DFT results

formula; symmetry; system; theory; remark; result
reaction IrCp(CO)2* + O* → IrCp(CO)* + CO2* on Ir(211) precovered with 7.7 O per nm²; -; 1.82 nm² of surface per periodic cell; harmonic transition-state theory on optB88-vdW//rev-vdW-DF2; "the same calculation in rev-vdW-DF2 missed its lab check on clean surfaces' barriers; an adsorbed state may be short-lived; the barrier may be too low, as DFT didn't follow the whole path; DFT didn't follow the whole path; may be too fast, as any rise to the separated fragments isn't counted"; "common logarithm of the rate constant of the forward reaction in s⁻¹ per site, at 200 °C and unit coverages -6.5; common logarithm of the rate constant of the forward reaction in s⁻¹ per site, at 300 °C and unit coverages -3.1; common logarithm of the rate constant of the forward reaction in s⁻¹ per site, at 400 °C and unit coverages -0.8"
a-Si:H supercell of composition H12Si108 (hydrogen atomic fraction 10%); -; reaction Si-Si + HCl → Si-Cl + H-Si of one molecule with one Si-Si bond, bond with the minimum transition-state energy among those sampled; rev-vdW-DF2 on r2SCAN+rVV10 geometries; "barely checked against measurements; a learned potential made the glass; probably about 0.2 eV too low, to judge by coupled cluster on molecules; the molecule may have easier ways to react; the attacked bond doesn't fully break"; reaction barrier measured from the molecule's most stable state beside the bond 0.07 eV
Si-I; -; N(Si)–B(Si) complex, μ_tot(q = 0) = 0 μB, μ_tot(q = -1) = 1 μB; DFT-HSE06; such values missed their lab check; emission bandwidth at 0 K for hole capture by a center of charge -1 0.13 eV
non-crystalline Ga-Zn oxide of metal composition Ga:Zn = 5:1; -; "O atom (bonded to 3 Ga and 1 Zn; to 2 Ga and 1 Zn without the defect; 2.48 Å from the defect) at an O vacancy (charge 0; the missing O was bonded to 2 Ga and 1 Zn; nearest metals Ga at 1.3 Å, Zn at 1.8 Å, Ga at 2.4 Å, Ga at 2.9 Å and Zn at 3.5 Å)"; DFT-r2SCAN; "not checked against measurements; a learned potential made the glass; with the core hole its sign may differ"; "O 1s binding energy shift in the initial-state approximation, relative to the O mean in the pristine film 0.03 eV; initial-state O 1s core-level binding energy shift relative to the same atom in the defect-free structure 0.17 eV"
reaction in water in which H2O2, acting with the F⁻ anion, oxidizes the Ge–Si bond of GeH(SiH3)(OH)-SiH3 (a molecular model of SiGe); -; 3 more explicit waters, c(etchant) = 1 mol/L, etchant preassembled, oxidation in multiple steps; B3LYP-D4/C-PCM; "this method missed its lab check; ωB97M-V's barriers for Ge and SiGe are far above those from measured etch rates"; Gibbs free energy increase at 25 °C between the two points that define the ωB97M-V barrier 75.7 kJ/mol
galena (PbS); Fm-3m; Ga on Pb's site; DD-RSH-CAM + a hydrogenic model with r2SCAN's band mass; "spin-orbit coupling matters here, and is left out; this method missed its lab check"; "(+1/0) thermodynamic transition level above the valence band edge 0.59 eV; (+1/0) thermodynamic transition level below the conduction band edge 0.00 eV"
the reaction CH3CHCH* → CH3CCH* + H* on Ni/Si-terminated NiSi(010) (axes b < a < c); -; -; optB88-vdW//rev-vdW-DF2; the same calculation in rev-vdW-DF2 missed its lab check; activation energy (Ea) relative to the adsorbed reactant state 0.68 eV
α-cristobalite SiO2(101) slab bearing 4.9 single silanols (≡Si-OH) per square nanometer of surface; -; band of the O-H stretch of weakly hydrogen-bonded OH bonded to Hf and Si (one mode per cell) at the reacting site after the step Ta-O-H* + HfCl4 → Ta-O-HfCl3* + HCl (earlier: TaCl5 binds at O-H and loses Cl as HCl, then H2O replaces the grafted group's Cl with OH, releasing HCl (four times)), cell covering 1.6 square nanometres; rev-vdW-DF2; the product may have lower forms; average length of the bonds undergoing the stretching vibration 0.988 angstrom